Computed values

MS-PBEl run on monoclinic Pt2S2SeTe (space group Cm, monoclinic) finished: N(E) within ~0.4 eV of E_F = 0.190 states/eV per atom
r2SCAN run on monoclinic Mg2RhNiSb2 (space group C2/c, monoclinic), Bi incorporated on the Sb sublattice (Bi_Sb), 1-in-8 replacement finished: N(E) within ~0.4 eV of E_F = 0.547 states/eV per atom
PBEsol run on Ta4WC2N3 (space group P3m1), neutral N vacancy (site 3 of 3), 40-atom cell finished: N(E) within ~0.4 eV of E_F = 0.374 states/eV per atom
HSE06 run on BaCo2P4 (space group I4/mmm), Cu substituting for Co, 1 in 8 finished: N(E) within ~0.4 eV of E_F = 0.367 states/eV per atom
PBEsol run on Cu2In3Ga (space group P-4m2), neutral In-on-Ga antisite, 24-atom cell finished: N(E) within ~0.4 eV of E_F = 0.311 states/eV per atom
revTPSS run on Ru2B3 (space group P63/mmc), Ga substituting for B (3-fold site), 16.7% Ga finished: N(E) within ~0.4 eV of E_F = 0.313 states/eV per atom
r2SCAN+SOC run on Sn2Si3 (space group Cm), neutral Sn vacancy (site 1 of 4), 30-atom cell (remark: doubtful: a label or description may not fit the structure that was computed) finished: N(E) within ~0.4 eV of E_F = 0.123 states/eV per atom
LDA run on hexagonal TiCrC2 (space group P6_3/mmc, hexagonal) finished: N(E) within ~0.4 eV of E_F = 0.247 states/eV per atom
PBEsol run on tetragonal BaSrMn2O5 (space group P4/mmm, tetragonal), Ni incorporated on the Mn sublattice (Ni_Mn), 1-in-8 replacement (remark: not the ground state) finished: N(E) within ~0.4 eV of E_F = 0.227 states/eV per atom, spin polarization ratio near the Fermi energy = 43.19 %, total spin magnetic moment of the cell = 26.99 Bohr magnetons, largest atomic spin magnetic moment = 3.173 Bohr magnetons
LDA run on Ti3C2Si (space group P63/mmc), Ge substituting for C, 1 in 16 finished: N(E) within ~0.4 eV of E_F = 0.328 states/eV per atom
r2SCAN+SOC run on Zr3Ti3Ge2P (space group P-62m) finished: N(E) within ~0.4 eV of E_F = 0.430 states/eV per atom
HSE06 run on Ta6Mo6S11NSe12, nanosheet finished: N(E) within ~0.4 eV of E_F = 0.272 states/eV per atom
MS-PBEl run on cubic Hf2RuRh (space group Fm-3m, cubic), Ag incorporated on the Rh sublattice (Ag_Rh), 1-in-8 replacement finished: N(E) within ~0.4 eV of E_F = 0.697 states/eV per atom
r2SCAN+D3(BJ) run on Hf2Ta2SSe7 (space group P3m1), Sc substituting for Ta (next to 3 S and 3 Se), 1 in 6 finished: N(E) within ~0.4 eV of E_F = 0.318 states/eV per atom
HSE03 run on Ta3Co6AsP5 (space group P31c), far pair finished: N(E) within ~0.4 eV of E_F = 0.400 states/eV per atom
r2SCAN+SOC run on monoclinic NbW3CN3 (space group Cm, monoclinic), Bi incorporated on the W sublattice (Bi_W) (next to 1 C and 5 N), 1-in-9 replacement finished: N(E) within ~0.4 eV of E_F = 0.304 states/eV per atom